optB88-vdW run on Sc3Pt2Ga3 in P-62m, (10-10) surface, 6.1 Å film (remark: doubtful: it includes the strain energy of another functional's geometry) finished: specific surface energy = 1.66 J m-2
r2SCAN+D3(BJ) run on Mg3H4Si2O9 in P31m, No. 157 finished: E_form = -2.46 eV per atom [measured: Mg3H4Si2O9 (chrysotile): formation enthalpy = -4361.7 kJ/mol (298.15 K)]
PET-MAD-S 1.6 (machine-learned potential) run on Y3Rh2In (110) surface in P4/mmm, No. 123, slab thickness = 9.5 Å finished: specific surface energy = 1.16 J m-2
HSE03 run on LaCoSb2 (101) surface in P4/nmm, No. 129, slab thickness = 11.9 Å (remark: doubtful) finished: WF = 4.16 eV
rVV10 run on tetragonal antiperovskite Li2HOCl, 2D sheet, 2L (remark: doubtful) finished: valence band maximum below the vacuum level = 8.60 eV
HSE06+D3(BJ) run on ordered SnS0.75SeTe0.25 in Pm, No. 6, neutral sulfur-on-tin antisite (next to 4 S and 2 Se), pure-element reservoirs, 24-atom supercell (remark: doubtful: it includes the strain energy of another functional's geometry) finished: energy of formation = 2.79 eV
r2SCAN+rVV10 run on LaAu10Ag2 in P-1, No. 2 finished: density of states within about 0.4 eV of the Fermi energy = 0.284 states/eV per atom
DFT (PBEsol) run on RhCo4 in I4/mmm, No. 139 finished: density of states within about 0.2 eV of the Fermi energy = 1.327 states/eV per atom, spin polarization near the Fermi level = -39.15 %, largest atomic spin magnetic moment = 1.706 Bohr magnetons
DFT (PBEsol) run on TiCo3Al2 (010) surface in Cmmm, No. 65, slab thickness = 18.3 Å finished: specific surface energy = 2.29 J m-2
r2SCAN meta-GGA run on LaCo2B2 (100) surface in I4/mmm, No. 139, slab thickness = 7.1 Å finished: average nearest-neighbor distance ⟨dNN⟩ = 2.122 Å, geometric slab thickness excluding atomic radii = 5.565 Å, closest atom–atom distance = 1.896 Å
DFT (PBEsol) run on ZnAlPS (11-20) surface in R3m, No. 160, slab thickness = 9.6 Å finished: valence band maximum below the vacuum level = 5.85 eV
BLYP run on SrLaNiO4 in Cmcm, No. 63, yttrium atom occupying a lanthanum lattice site, site fraction 1/4 finished: density of states within about 0.4 eV of the Fermi energy = 0.229 states/eV per atom, spin polarization near the Fermi level = -6.86 %, net spin magnetization integrated over the cell = 1.81 Bohr magnetons, largest atomic spin magnetic moment = 0.524 Bohr magnetons
DFT (PBEsol) run on AgCuNiSn (010) surface in P2_1/m, No. 11, slab thickness = 6.5 Å finished: theoretical VBM–CBM gap = 0.00 eV
DFT (PBEsol) run on Ta3IrRh2 (101) surface in P4/mmm, No. 123, slab thickness = 8.3 Å finished: theoretical VBM–CBM gap = 0.00 eV
HSE06+D3(BJ) run on Ti2Sn3SSe9 in P1, No. 1, bismuth atom occupying a selenium lattice site (site 6 of 9), site fraction 1/18 finished: substitution energy E_sub = 0.85 eV
r2SCAN meta-GGA run on TiVO4 in P2_12_12_1, No. 19 finished: mean nearest-neighbour (NN) distance of vanadium for a coordination number of 6 = 1.940 Å